[r²SCAN] non-crystalline In–Ga–Zn oxide with [In]:[Ga]:[Zn] = 3:1:1, O atom (bonded to 3 In and 1 Zn; 3.73 Å from the defect) at an O vacancy holding one H (charge -1; as H on metal; the missing O was bonded to 2 In and 2 Zn; nearest metals Zn at 1.8 Å, Zn at 1.9 Å, In at 2.1 Å, In at 2.6 Å and Zn at 3.7 Å) (remark: not checked against measurements; a learned potential made the glass; it may ionize in a larger cell; metals trap two of the electrons, and in HSE06 such forms are almost never as stable as charge +1; without the cell's charged background, about 0.2 eV higher per unit of positive charge; with the core hole its sign may differ): ΔEB(O 1s, initial state) with respect to the pristine-film O average = 0.04 eV, initial-state O 1s core-level shift (CLS) from the same atom's binding energy in the pristine structure = 0.08 eV
[r²SCAN] non-crystalline In–Ga–Zn oxide with [In]:[Ga]:[Zn] = 1:1:2, O atom (bonded to 3 In and 1 Zn; 2.90 Å from the defect) at interstitial H (charge -1; as a hydroxyl; nearest metals Zn at 2.2 Å, In at 2.4 Å, Zn at 2.4 Å, Zn at 2.7 Å and Zn at 3.0 Å) (remark: not checked against measurements; a learned potential made the glass; it may ionize in a larger cell; metals trap two of the electrons, and in HSE06 such forms are almost never as stable as charge +1; without the cell's charged background, about 0.2 eV higher per unit of positive charge; with the core hole its sign may differ): ΔEB(O 1s, initial state) with respect to the pristine-film O average = -0.28 eV, initial-state O 1s core-level shift (CLS) from the same atom's binding energy in the pristine structure = -0.03 eV
[r²SCAN] amorphous gallium-zinc oxide (1:5 Ga:Zn), O atom (bonded to 4 Zn; 2.42 Å from the defect) at an O vacancy holding one H (charge -1; as H on metal; the missing O was bonded to 1 Ga and 3 Zn; nearest metals Ga at 1.7 Å, Zn at 1.8 Å, Zn at 2.3 Å, Zn at 2.6 Å and Zn at 3.1 Å) (remark: not checked against measurements; a learned potential made the glass; it may ionize in a larger cell; metals trap two of the electrons, and in HSE06 such forms are almost never as stable as charge +1; without the cell's charged background, about 0.2 eV higher per unit of positive charge; with the core hole its sign may differ): ΔEB(O 1s, initial state) with respect to the pristine-film O average = -0.40 eV, initial-state O 1s core-level shift (CLS) from the same atom's binding energy in the pristine structure = 0.04 eV
[r²SCAN] amorphous indium-gallium oxide (3:1 In:Ga), O atom (bonded to 3 In and 1 Ga; 3.00 Å from the defect) at an O vacancy with one H 2.6 Å away (charge -1; as H on metal; the missing O was bonded to 3 In; the metals nearest to the vacant site are In at 1.6 Å, In at 2.2 Å, In at 2.5 Å, In at 2.8 Å and Ga at 3.0 Å) (remark: not checked against measurements; a learned potential made the glass; it may ionize in a larger cell; metals trap two of the electrons, and in HSE06 such forms are almost never as stable as charge +1; without the cell's charged background, about 0.2 eV higher per unit of positive charge; with the core hole its sign may differ): ΔEB(O 1s, initial state) with respect to the pristine-film O average = 0.02 eV, initial-state O 1s core-level shift (CLS) from the same atom's binding energy in the pristine structure = 0.13 eV
[r²SCAN] amorphous InGaZnO4 of low density (5.53 g/cm³), O atom (bonded to 1 In, 2 Ga and 1 Zn; 2.65 Å from the defect) at an O vacancy (charge 0; the missing O was bonded to 2 In and 2 Ga; nearest metals Ga at 1.8 Å, In at 1.9 Å, Ga at 2.4 Å, In at 2.6 Å and Ga at 3.4 Å) (remark: not checked against measurements; a learned potential made the glass; with the core hole its sign may differ): ΔEB(O 1s, initial state) with respect to the pristine-film O average = 0.91 eV, initial-state O 1s core-level shift (CLS) from the same atom's binding energy in the pristine structure = 0.06 eV
[r²SCAN] amorphous indium-zinc oxide (1:5 In:Zn), O atom (bonded to 4 Zn; 3.02 Å from the defect) at interstitial H (charge +1; as a hydroxyl; nearest metals Zn at 2.3 Å, Zn at 2.4 Å, Zn at 2.6 Å, Zn at 2.7 Å and Zn at 2.8 Å) (remark: not checked against measurements; a learned potential made the glass; includes a lasting rearrangement of the glass; without the cell's charged background, about 0.2 eV higher per unit of positive charge; with the core hole its sign may differ): ΔEB(O 1s, initial state) with respect to the pristine-film O average = 0.14 eV, initial-state O 1s core-level shift (CLS) from the same atom's binding energy in the pristine structure = 0.06 eV
[r²SCAN] amorphous In-Ga oxide (In:Ga = 1:5), O atom (neighbours Ga at 1.85 Å (which has 4 O), Ga at 1.88 Å (4 O), Ga at 1.97 Å (4 O); 2.48 Å from the defect) at an O vacancy (charge +2; the missing O was bonded to 4 Ga; nearest metals Ga at 2.1 Å, Ga at 2.3 Å, Ga at 2.4 Å, Ga at 2.7 Å and Ga at 3.1 Å) (remark: not checked against measurements; a learned potential made the glass; includes a lasting rearrangement of the glass; without the cell's charged background, about 0.2 eV higher per unit of positive charge; with the core hole its sign may differ): ΔEB(O 1s, initial state) with respect to the pristine-film O average = 0.73 eV, initial-state O 1s core-level shift (CLS) from the same atom's binding energy in the pristine structure = 0.81 eV
[r²SCAN] amorphous In-Ga-Zn oxide (In:Ga:Zn = 2:1:3), O atom (bonded to 2 In and 2 Zn; 2.98 Å from the defect) at an O vacancy (charge 0; the missing O was bonded to 1 In, 1 Ga and 1 Zn; nearest metals Ga at 1.7 Å, Zn at 1.7 Å, In at 2.2 Å, In at 3.0 Å and Zn at 3.3 Å) (remark: not checked against measurements; a learned potential made the glass; with the core hole its sign may differ): ΔEB(O 1s, initial state) with respect to the pristine-film O average = 0.25 eV, initial-state O 1s core-level shift (CLS) from the same atom's binding energy in the pristine structure = 0.09 eV
[r²SCAN] amorphous indium-gallium oxide (1:2 In:Ga), O atom (bonded to 3 Ga; 3.11 Å from the defect) at an O vacancy (charge +2; the missing O was bonded to 3 Ga; nearest metals Ga at 2.2 Å, Ga at 2.6 Å, Ga at 2.6 Å, Ga at 3.1 Å and Ga at 3.2 Å) (remark: not checked against measurements; a learned potential made the glass; includes a lasting rearrangement of the glass; without the cell's charged background, about 0.2 eV higher per unit of positive charge; with the core hole its sign may differ): ΔEB(O 1s, initial state) with respect to the pristine-film O average = 0.43 eV, initial-state O 1s core-level shift (CLS) from the same atom's binding energy in the pristine structure = 0.11 eV
[r²SCAN] amorphous gallium-zinc oxide (2:1 Ga:Zn), O atom (bonded to 3 Ga; 3.00 Å from the defect) at interstitial H (charge +1; as a hydroxyl; nearest metals Ga at 2.4 Å, Zn at 2.5 Å, Zn at 2.6 Å, Ga at 2.7 Å and Ga at 3.0 Å) (remark: not checked against measurements; a learned potential made the glass; includes a lasting rearrangement of the glass; without the cell's charged background, about 0.2 eV higher per unit of positive charge; with the core hole its sign may differ): ΔEB(O 1s, initial state) with respect to the pristine-film O average = 0.06 eV, initial-state O 1s core-level shift (CLS) from the same atom's binding energy in the pristine structure = -0.01 eV
[r²SCAN] amorphous indium-zinc oxide (1:2 In:Zn), O atom (of a hydroxyl; neighbours Zn at 2.07 Å (which has 5 O), Zn at 2.13 Å (4 O), In at 2.36 Å (6 O); H at 0.968 Å; 0.97 Å from the defect) at interstitial H (charge +1; as a hydroxyl; nearest metals Zn at 2.5 Å, Zn at 2.5 Å, Zn at 2.7 Å, Zn at 2.7 Å and In at 2.8 Å) (remark: not checked against measurements; a learned potential made the glass; without the cell's charged background, about 0.2 eV higher per unit of positive charge; with the core hole its sign may differ): ΔEB(O 1s, initial state) with respect to the pristine-film O average = 0.72 eV, initial-state O 1s core-level shift (CLS) from the same atom's binding energy in the pristine structure = 0.84 eV
[r²SCAN] amorphous In-Ga-Zn oxide (In:Ga:Zn = 4:2:3), O atom (bonded to 1 In, 1 Ga and 2 Zn; 3.04 Å from the defect) at an O vacancy with one H 2.8 Å away (charge -1; as H on metal; the missing O was bonded to 3 In; the metals nearest to the vacant site are In at 1.9 Å, In at 2.0 Å, In at 2.5 Å, In at 3.1 Å and In at 3.2 Å) (remark: not checked against measurements; a learned potential made the glass; metals trap two of the electrons, and in HSE06 such forms are almost never as stable as charge +1; without the cell's charged background, about 0.2 eV higher per unit of positive charge; with the core hole its sign may differ): ΔEB(O 1s, initial state) with respect to the pristine-film O average = -0.02 eV, initial-state O 1s core-level shift (CLS) from the same atom's binding energy in the pristine structure = 0.13 eV
[r²SCAN] non-crystalline In–Ga–Zn oxide with [In]:[Ga]:[Zn] = 3:2:1, O atom (bonded to 2 In and 1 Ga; 3.78 Å from the defect) at an O vacancy holding two H (charge 0; as two H on metals; the missing O was bonded to 2 In, 1 Ga and 1 Zn; nearest metals Zn at 1.7 Å, Ga at 2.0 Å, In at 2.8 Å, In at 2.8 Å and In at 3.2 Å) (remark: not checked against measurements; a learned potential made the glass; includes a lasting rearrangement of the glass; with the core hole its sign may differ): ΔEB(O 1s, initial state) with respect to the pristine-film O average = -0.32 eV, initial-state O 1s core-level shift (CLS) from the same atom's binding energy in the pristine structure = -0.26 eV
[r²SCAN] non-crystalline In–Ga–Zn oxide with [In]:[Ga]:[Zn] = 1:3:6, O atom (bonded to 1 Ga and 3 Zn; 3.22 Å from the defect) at an O vacancy (charge +2; the missing O was bonded to 1 Ga and 3 Zn; nearest metals Zn at 2.0 Å, Zn at 2.0 Å, Ga at 2.2 Å, Zn at 2.8 Å and Ga at 3.0 Å) (remark: not checked against measurements; a learned potential made the glass; includes a lasting rearrangement of the glass; without the cell's charged background, about 0.2 eV higher per unit of positive charge; with the core hole its sign may differ): ΔEB(O 1s, initial state) with respect to the pristine-film O average = 0.27 eV, initial-state O 1s core-level shift (CLS) from the same atom's binding energy in the pristine structure = -0.18 eV
[r²SCAN] non-crystalline Ga2O3, O atom (bonded to 3 Ga; 2.30 Å from the defect) at interstitial H (charge -1; as H on metal; nearest metals Ga at 1.6 Å, Ga at 2.0 Å, Ga at 2.7 Å, Ga at 2.9 Å and Ga at 2.9 Å) (remark: not checked against measurements; a learned potential made the glass; usually not the lowest form at this charge; without the cell's charged background, about 0.2 eV higher per unit of positive charge; with the core hole its sign may differ): ΔEB(O 1s, initial state) with respect to the pristine-film O average = -0.43 eV, initial-state O 1s core-level shift (CLS) from the same atom's binding energy in the pristine structure = -0.45 eV
[r²SCAN] amorphous gallium-zinc oxide (5:1 Ga:Zn), O atom (bonded to 3 Ga; 3.14 Å from the defect) at an O vacancy with two H 2.7 and 4.2 Å away (charge +2; as one H on metal and a hydroxyl; the missing O was bonded to 3 Ga; the metals nearest to the vacant site are Ga at 2.0 Å, Ga at 2.1 Å, Ga at 2.4 Å, Ga at 2.8 Å and Ga at 3.4 Å) (remark: not checked against measurements; a learned potential made the glass; without the cell's charged background, about 0.2 eV higher per unit of positive charge; with the core hole its sign may differ): ΔEB(O 1s, initial state) with respect to the pristine-film O average = -0.17 eV, initial-state O 1s core-level shift (CLS) from the same atom's binding energy in the pristine structure = 0.35 eV
[r²SCAN] amorphous In-Ga-Zn oxide (In:Ga:Zn = 3:1:2), O atom (of a hydroxyl; neighbours Ga at 1.92 Å (which has 4 O), In at 2.24 Å (5 O), In at 2.27 Å (6 O); H at 1.041 Å; 1.04 Å from the defect) at interstitial H (charge -1; as a hydroxyl; nearest metals Ga at 2.3 Å, Zn at 2.5 Å, In at 2.6 Å, In at 2.8 Å and Zn at 2.8 Å) (remark: not checked against measurements; a learned potential made the glass; it may ionize in a larger cell; metals trap two of the electrons, and in HSE06 such forms are almost never as stable as charge +1; without the cell's charged background, about 0.2 eV higher per unit of positive charge; with the core hole its sign may differ): ΔEB(O 1s, initial state) with respect to the pristine-film O average = 0.63 eV, initial-state O 1s core-level shift (CLS) from the same atom's binding energy in the pristine structure = -0.07 eV
[r²SCAN] amorphous In-Zn oxide (In:Zn = 1:3), O atom (bonded to 1 In and 3 Zn; 2.94 Å from the defect) at an O vacancy (charge +2; the missing O was bonded to 1 In and 3 Zn; nearest metals Zn at 2.3 Å, Zn at 2.3 Å, Zn at 2.5 Å, In at 2.5 Å and Zn at 3.1 Å) (remark: not checked against measurements; a learned potential made the glass; includes a lasting rearrangement of the glass; without the cell's charged background, about 0.2 eV higher per unit of positive charge; with the core hole its sign may differ): ΔEB(O 1s, initial state) with respect to the pristine-film O average = 0.08 eV, initial-state O 1s core-level shift (CLS) from the same atom's binding energy in the pristine structure = 0.21 eV
[r²SCAN] amorphous gallium-zinc oxide (1:2 Ga:Zn), O atom (bonded to 3 Zn; 2.81 Å from the defect) at an O vacancy with one H 3.9 Å away (charge -1; as H on metal; the missing O was bonded to 1 Ga and 3 Zn; the metals nearest to the vacant site are Zn at 1.5 Å, Zn at 1.6 Å, Zn at 1.8 Å, Zn at 2.0 Å and Zn at 3.3 Å) (remark: not checked against measurements; a learned potential made the glass; metals trap two of the electrons, and in HSE06 such forms are almost never as stable as charge +1; without the cell's charged background, about 0.2 eV higher per unit of positive charge; with the core hole its sign may differ): ΔEB(O 1s, initial state) with respect to the pristine-film O average = -0.45 eV, initial-state O 1s core-level shift (CLS) from the same atom's binding energy in the pristine structure = 0.08 eV
[r²SCAN] amorphous indium-zinc oxide (1:1 In:Zn), O atom (bonded to 1 In and 2 Zn; 3.56 Å from the defect) at an O vacancy (charge +2; the missing O was bonded to 1 In and 2 Zn; nearest metals Zn at 2.0 Å, In at 2.1 Å, Zn at 2.4 Å, Zn at 3.4 Å and Zn at 3.4 Å) (remark: not checked against measurements; a learned potential made the glass; includes a lasting rearrangement of the glass; without the cell's charged background, about 0.2 eV higher per unit of positive charge; with the core hole its sign may differ): ΔEB(O 1s, initial state) with respect to the pristine-film O average = -0.38 eV, initial-state O 1s core-level shift (CLS) from the same atom's binding energy in the pristine structure = 0.02 eV
[r²SCAN] amorphous In-Zn oxide (In:Zn = 2:1), O atom (bonded to 4 In; to 3 In without the defect; 2.52 Å from the defect) at an O vacancy holding two H (charge 0; as two H on metals; the missing O was bonded to 3 In and 1 Zn; nearest metals In at 2.0 Å, In at 2.1 Å, In at 2.4 Å, Zn at 2.7 Å and In at 3.3 Å) (remark: not checked against measurements; a learned potential made the glass; with the core hole its sign may differ): ΔEB(O 1s, initial state) with respect to the pristine-film O average = 0.02 eV, initial-state O 1s core-level shift (CLS) from the same atom's binding energy in the pristine structure = 0.01 eV
[r²SCAN] amorphous In-Zn oxide (In:Zn = 5:1), O atom (bonded to 3 In and 1 Zn; 3.40 Å from the defect) at an O vacancy holding two H (charge +2; as one H on metal and a hydroxyl; the missing O was bonded to 3 In; nearest metals In at 1.9 Å, In at 2.2 Å, In at 2.7 Å, In at 3.1 Å and In at 3.3 Å) (remark: not checked against measurements; a learned potential made the glass; without the cell's charged background, about 0.2 eV higher per unit of positive charge; with the core hole its sign may differ): ΔEB(O 1s, initial state) with respect to the pristine-film O average = 0.82 eV, initial-state O 1s core-level shift (CLS) from the same atom's binding energy in the pristine structure = 0.70 eV
[r²SCAN] amorphous indium-gallium oxide (1:1 In:Ga), O atom (bonded to 3 Ga; 1.54 Å from the defect) at interstitial H (charge -1; as a hydroxyl; nearest metals Ga at 2.3 Å, Ga at 2.6 Å, In at 2.6 Å, Ga at 2.7 Å and In at 2.7 Å) (remark: not checked against measurements; a learned potential made the glass; metals trap two of the electrons, and in HSE06 such forms are almost never as stable as charge +1; includes a lasting rearrangement of the glass; without the cell's charged background, about 0.2 eV higher per unit of positive charge; with the core hole its sign may differ): ΔEB(O 1s, initial state) with respect to the pristine-film O average = 0.46 eV, initial-state O 1s core-level shift (CLS) from the same atom's binding energy in the pristine structure = 0.30 eV
[r²SCAN] non-crystalline In–Ga–Zn oxide with [In]:[Ga]:[Zn] = 5:1:6, O atom (bonded to 3 In; 2.86 Å from the defect) at an O vacancy (charge +2; the missing O was bonded to 3 In and 1 Ga; nearest metals In at 2.4 Å, In at 2.5 Å, Ga at 2.6 Å, In at 2.8 Å and Zn at 3.4 Å) (remark: not checked against measurements; a learned potential made the glass; without the cell's charged background, about 0.2 eV higher per unit of positive charge; with the core hole its sign may differ): ΔEB(O 1s, initial state) with respect to the pristine-film O average = 0.11 eV, initial-state O 1s core-level shift (CLS) from the same atom's binding energy in the pristine structure = 0.41 eV
[r²SCAN] non-crystalline In–Ga–Zn oxide with [In]:[Ga]:[Zn] = 1:2:1, O atom (bonded to 1 In and 2 Ga; 3.38 Å from the defect) at an O vacancy with one H 3.3 Å away (charge -1; as H on metal; the missing O was bonded to 2 Ga and 1 Zn; the metals nearest to the vacant site are In at 1.5 Å, Ga at 1.8 Å, Zn at 2.1 Å, In at 3.2 Å and Ga at 3.3 Å) (remark: not checked against measurements; a learned potential made the glass; metals trap two of the electrons, and in HSE06 such forms are almost never as stable as charge +1; without the cell's charged background, about 0.2 eV higher per unit of positive charge; with the core hole its sign may differ): ΔEB(O 1s, initial state) with respect to the pristine-film O average = 0.15 eV, initial-state O 1s core-level shift (CLS) from the same atom's binding energy in the pristine structure = 0.17 eV
[r²SCAN] non-crystalline In–Ga–Zn oxide with [In]:[Ga]:[Zn] = 1:1:4, O atom (bonded to 1 In and 3 Zn; 2.73 Å from the defect) at interstitial H (charge -1; as H on metal; nearest metals Zn at 1.6 Å, Zn at 1.8 Å, Zn at 2.7 Å, Zn at 3.0 Å and Ga at 3.1 Å) (remark: not checked against measurements; a learned potential made the glass; usually not the lowest form at this charge; without the cell's charged background, about 0.2 eV higher per unit of positive charge; with the core hole its sign may differ): ΔEB(O 1s, initial state) with respect to the pristine-film O average = 0.07 eV, initial-state O 1s core-level shift (CLS) from the same atom's binding energy in the pristine structure = -0.21 eV
[r²SCAN] non-crystalline In–Ga–Zn oxide with [In]:[Ga]:[Zn] = 4:1:1, O atom (bonded to 3 In; 3.79 Å from the defect) at an O vacancy holding one H (charge +1; as H on metal; the missing O was bonded to 3 In; nearest metals In at 2.1 Å, In at 2.2 Å, In at 2.9 Å, In at 3.7 Å and In at 3.7 Å) (remark: not checked against measurements; a learned potential made the glass; without the cell's charged background, about 0.2 eV higher per unit of positive charge; with the core hole its sign may differ): ΔEB(O 1s, initial state) with respect to the pristine-film O average = -0.02 eV, initial-state O 1s core-level shift (CLS) from the same atom's binding energy in the pristine structure = 0.39 eV
[r²SCAN] amorphous Ga-Zn oxide (Ga:Zn = 1:1), O atom (bonded to 2 Ga and 2 Zn; to 2 Ga and 1 Zn without the defect; 2.49 Å from the defect) at an O vacancy holding one H (charge -1; as H on metal; the missing O was bonded to 2 Ga and 1 Zn; nearest metals Zn at 1.7 Å, Ga at 1.9 Å, Zn at 2.5 Å, Zn at 3.0 Å and Ga at 3.1 Å) (remark: not checked against measurements; a learned potential made the glass; metals trap two of the electrons; includes a lasting rearrangement of the glass; without the cell's charged background, about 0.2 eV higher per unit of positive charge; with the core hole its sign may differ): ΔEB(O 1s, initial state) with respect to the pristine-film O average = 0.29 eV, initial-state O 1s core-level shift (CLS) from the same atom's binding energy in the pristine structure = 0.06 eV
[r²SCAN] amorphous In-Ga-Zn oxide (In:Ga:Zn = 1:4:1), O atom (bonded to 3 Ga; 3.74 Å from the defect) at interstitial H (charge +1; as a hydroxyl; nearest metals Ga at 2.4 Å, Ga at 2.4 Å, Ga at 2.8 Å, Zn at 3.0 Å and Ga at 3.1 Å) (remark: not checked against measurements; a learned potential made the glass; without the cell's charged background, about 0.2 eV higher per unit of positive charge; with the core hole its sign may differ): ΔEB(O 1s, initial state) with respect to the pristine-film O average = 0.64 eV, initial-state O 1s core-level shift (CLS) from the same atom's binding energy in the pristine structure = 0.25 eV
[r²SCAN] amorphous In-Ga oxide (In:Ga = 2:1), O atom (bonded to 2 In and 1 Ga; 2.97 Å from the defect) at interstitial H (charge -1; as a hydroxyl; nearest metals In at 2.6 Å, In at 2.8 Å, In at 2.8 Å, In at 2.8 Å and Ga at 2.8 Å) (remark: not checked against measurements; a learned potential made the glass; metals trap two of the electrons, and in HSE06 such forms are almost never as stable as charge +1; includes a lasting rearrangement of the glass; without the cell's charged background, about 0.2 eV higher per unit of positive charge; with the core hole its sign may differ): ΔEB(O 1s, initial state) with respect to the pristine-film O average = -0.14 eV, initial-state O 1s core-level shift (CLS) from the same atom's binding energy in the pristine structure = -0.03 eV